Crystal & Space group & System & Method & Remark & Result \\
\hline
Au4AgSn3 & Pmm2, No. 25 & - & DFT (LDA) & doubtful: it relaxed to a cell whose proportions differ from the given one's by over 8% & formation enthalpy 0.0 eV atom⁻¹ \\
B32 LiAl & - & biaxially strained by +2.25% in the (110) plane & SOGGA & - & electronic density of states near the Fermi level (within about 0.2 eV) 0.205 states/eV per atom; avg. Fermi velocity v_F 5.595 10⁵ m/s; direction-averaged ω_p 3.247 eV; mean ρ_0 × λ over crystal directions 29.66 10⁻¹⁶ Ω m²; elastic strain energy 5.462 meV per atom; average in-plane stress (σ_xx + σ_yy)/2 (tensile > 0) 2.655 GPa \\
Sc4Pt3 & R-3m, No. 166 & - & r2SCAN+SOC & - & formation enthalpy -1.2 eV atom⁻¹ \\
SrCdF4 & I41/a & on the lattice of SrZnF4 & DFT-HSE06 & - & calculated VBM–CBM gap 6.5 eV \\
ZrNbCSi & P-3m1, No. 164 & - & DFT (LDA) & - & formation enthalpy -0.7 eV atom⁻¹ \\
Ti5W4 & P-3m1, No. 164 & - & DFT-HSE06 & - & electronic density of states near the Fermi level (within about 0.2 eV) 0.825 states/eV per atom \\
Hf2Ir6C & Fm-3m & - & DFT-r2SCAN & - & formation enthalpy -0.7 eV atom⁻¹ \\
Cd2ZnSSe2 & P3m1, No. 156 & - & DFT-PBEsol & - & formation enthalpy -0.6 eV atom⁻¹ \\